1. Ge3Si2C (space group Imm2), (100) surface, 5.4 Å film: PBE+D3 specific surface energy 0.98 J/m^2
2. In₃AlGa₂N₆ (space group #157): PBEsol (remark: doubtful) static dielectric constant 12.3
3. PbSiGe2 (space group R3m): PBE E_f 0.24 eV/atom
4. AgTaO₃ (silver tantalate) (space group #167), (112̄0) slab, 5.5 Å slab: r2SCAN IP 5.71 eV